Simulation summary

Q: What does optB88-vdW//r2SCAN+rVV10 give for the reaction N-H* + MoCl5 → N-MoCl4* + HCl at a full inhibitor layer of trichloro(propyl)silane (bound by Si(nPr)Cl3 + H* → SiC3H7Cl2* + HCl; 2.6 per nm²) on amorphous Si$_3$N$_4$, surface groups: 4.3 NH$_2$/nm² + 4.3 NH/nm² (1.16 nm² cell) (remark: not checked against measurements; from a constrained structure, not a true saddle; its edge-sharing tetrahedra may be unusually reactive; one patch of a glass that a learned potential made; the slab has a lower form)?
A: The E$_{TS}$ relative to the separated reactants is 1.06 eV, the E$_a$ from the adsorbed state is 2.02 eV and the change in transition-state energy on inhibition, inhibited minus uninhibited, most favourable site on each surface is 2.08 eV.

Task: estimate the optB88-vdW//r2SCAN+rVV10 result for the reaction [C6H5N]H* + SiH3(NiPr2) → [C6H5N]SiH3* + HNiPr2 (SiH3(NiPr2) = (diisopropylamino)silane) at a full inhibitor layer of aniline (bound by aniline → C6H6N* + ½ H2; 2.6 per nm²) on clean Mo(110) (1.54 nm² cell) (remark: not checked against measurements; an unconfirmed saddle).
Answer: E$_{TS}$ relative to the separated reactants 0.99 eV and E$_a$ from the adsorbed state 1.72 eV